crystal & space group & system & theory & remark & result \\
\hline
WTc$_4$ & #87 & - & r²SCAN & - & formation energy per atom 0.12 eV/atom \\
Mn2Pt2Si & I4/mmm & - & r²SCAN & - & net magnetization 0.00 μB/atom \\
Na$_3$NdBi$_4$ & #123 & - & r2SCAN+rVV10 & 4f moments left out & net magnetization 0.00 μB/atom \\
SrOs$_2$Ge$_2$ & #139 & element: Ge & PBEsol, harmonic & - & lowest Γ-point optical phonon frequency (PBEsol, negative if imaginary) 71 cm^-1; PBEsol wavenumber of the highest mode at q = 0 with no LO-TO correction 261 cm^-1; lowest cell-doubling zone-boundary phonon frequency from PBEsol (imaginary frequencies given as negative) 52 cm^-1; most negative phonon frequency (PBEsol, 0 if no imaginary modes) 0 cm^-1; maximum phonon frequency (PBEsol) 262 cm^-1; PBEsol mean phonon frequency ⟨ω⟩ 159 cm^-1 \\